formula  method  result
sample 1 of the Si/amorphous Ti0.33Si0.67 junction with Si replaced by P at site 12 of the film (neighbour shell of 4 Ti and 4 Si)  r2SCAN (VASP, relaxed, k points: 4)  segregation energy with respect to a bulk site -0.72 eV; ΔSBH for electrons 0.027 eV; added volume ΔV from the dopant -1.20 Å³
P substituting for Si in atomic plane 4 of the interface between amorphous Ti0.62(Si,Ge)0.38 and Si0.5Ge0.5 (site 1, coordinated by 2 Ge and 2 Si, sample 2)  HSE06 + spin-orbit coupling  segregation energy with respect to a bulk site -0.71 eV; ΔSBH for electrons -0.774 eV
sample 5 of the contact of amorphous Ti0.50Si0.50 on silicon with Si replaced by B at plane 5, site 2 (4 Si neighbours)  HSE06 + spin-orbit coupling  segregation energy with respect to a bulk site -0.73 eV; ΔSBH for electrons 0.965 eV
Ga-doped a-Ti0.50(Si,Ge)0.50/Si0.5Ge0.5 contact (sample 10, dopant on Ge site 3 in plane 3, with 2 Ge and 2 Si neighbors)  HSE06 (VASP, unrelaxed)  segregation energy with respect to a bulk site -0.58 eV; ΔSBH for electrons 0.475 eV
sample 4 of the contact of amorphous Ti0.33Si0.67 on silicon with Si replaced by As at plane 3, site 1 (4 Si neighbours)  HSE06 + spin-orbit coupling  segregation energy with respect to a bulk site -0.77 eV; ΔSBH for electrons -0.806 eV
As substituting for Si in the amorphous Ti0.50(Si,Ge)0.50 film of a contact to Si0.5Ge0.5 (sample 2, site 3, 7 Ti and 2 Si neighbors)  HSE06 + spin-orbit coupling  segregation energy with respect to a bulk site -1.05 eV; ΔSBH for electrons 0.038 eV